{"compound": "tetragonal ordered MnSe₀.₅S₀.₅", "space_group": "#129", "method": "r2SCAN, averaged at 300 K", "average hole effective mass [m_0]": 0.37}
{"compound": "tetragonal CsHgCl₃", "space_group": "#139", "method": "r2SCAN+rVV10, averaged at 300 K", "average hole effective mass [m_0]": 0.62}
{"compound": "orthorhombic BaCdS₂", "space_group": "#62", "method": "r2SCAN, averaged at 300 K", "average hole effective mass [m_0]": 1.10}
{"compound": "spinel cadmium indium selenide", "space_group": "#227", "method": "a calculation of effective masses (r2SCAN on HSE06's structure, without spin-orbit coupling)", "average hole effective mass [m_0]": 1.12, "m*_DOS,e [m_0]": 0.07, "lightest principal electron mass [m_0]": 0.08, "effective electron mass m_n* in the direction of largest mass [m_0]": 0.08, "energy of the next band above the CBM at the same k-point, relative to the CBM [eV]": 0.95, "density of states effective mass of holes m_dh [m_0]": 7.05, "measured": "CdIn2Se4 (phase not stated): electron mass 0.15 m_e (approximate, nearly independent of composition across the CdIn2Se4-CdIn2Te4 alloys, thermoelectric power)"}
{"compound": "monoclinic rhodium(III) iodide", "space_group": "#12", "method": "r2SCAN+rVV10, averaged at 300 K", "average hole effective mass [m_0]": 3.34}
{"compound": "rhombohedral Cu₂ZrBr₆", "space_group": "#148", "method": "r2SCAN+rVV10, averaged at 300 K", "average hole effective mass [m_0]": 2.41}
{"compound": "tetragonal Sr₆Si₂NH", "space_group": "#83", "method": "r2SCAN, averaged at 300 K", "average hole effective mass [m_0]": 0.27}
{"compound": "beta-tellurium trioxide", "method": "r2SCAN+rVV10, averaged at 300 K", "average hole effective mass [m_0]": 3.24}
{"compound": "PbSO3", "space_group": "P21/m", "method": "r2SCAN, averaged at 300 K", "average hole effective mass [m_0]": 1.93}
{"compound": "monoclinic hafnium trisulfide", "space_group": "#11", "method": "r2SCAN+rVV10, averaged at 300 K", "average hole effective mass [m_0]": 0.86}
{"compound": "cubic BaLaSbSe", "space_group": "#216", "method": "r2SCAN, averaged at 300 K", "average hole effective mass [m_0]": 0.86}
{"compound": "monoclinic HfZrSe₂S₄", "space_group": "#6", "method": "r2SCAN+D4, averaged at 300 K", "average hole effective mass [m_0]": 1.66}
{"compound": "cubic NaNbN₂", "space_group": "#227", "method": "r2SCAN+rVV10, averaged at 300 K", "average hole effective mass [m_0]": 1.23}
{"compound": "monoclinic zinc orthoborate", "method": "r2SCAN, averaged at 300 K", "average hole effective mass [m_0]": 4.39}
{"compound": "grumiplucite (Bi₂HgS₄)", "method": "r2SCAN+D4, averaged at 300 K", "average hole effective mass [m_0]": 0.64}
{"compound": "Li10AuN3", "space_group": "Pmmm", "method": "r2SCAN+rVV10, averaged at 300 K", "average hole effective mass [m_0]": 1.24}
{"compound": "cubic CaNiO₂", "space_group": "#227", "method": "r2SCAN+U, averaged at 300 K", "average hole effective mass [m_0]": 1.49}
{"compound": "rhombohedral calcium metagermanate", "space_group": "#167", "method": "a calculation of effective masses (r2SCAN on HSE06's structure, without spin-orbit coupling)", "average hole effective mass [m_0]": 1.71, "m*_DOS,e [m_0]": 0.46, "lightest principal electron mass [m_0]": 0.36, "effective electron mass m_n* in the direction of largest mass [m_0]": 0.52, "energy of the next band above the CBM at the same k-point, relative to the CBM [eV]": 4.07, "density of states effective mass of holes m_dh [m_0]": 4.35}
{"compound": "hexagonal BaPb₂P₂", "space_group": "#194", "method": "r2SCAN+rVV10, averaged at 300 K", "average hole effective mass [m_0]": 0.23}
{"compound": "sulvanite copper niobium sulfide", "space_group": "#215", "method": "r2SCAN+rVV10, averaged at 300 K", "average hole effective mass [m_0]": 0.95}
{"compound": "Cd3SnSe5", "space_group": "C222", "method": "r2SCAN+rVV10, averaged at 300 K", "average hole effective mass [m_0]": 1.06}
{"compound": "PbSb2O6-type strontium metaantimonate", "space_group": "#162", "method": "r2SCAN, averaged at 300 K", "average hole effective mass [m_0]": 5.28}
{"compound": "SrPbS2", "space_group": "P4/mmm", "method": "r2SCAN, averaged at 300 K", "average hole effective mass [m_0]": 0.18}
{"compound": "CuGaCl4", "space_group": "P-42c", "method": "r2SCAN, averaged at 300 K", "average hole effective mass [m_0]": 18.19}